First-principles data

formula  space group  method  ΔEf [eV/atom]
MgCoO2  P3m1, trigonal  DFT-PBEsol  -1.6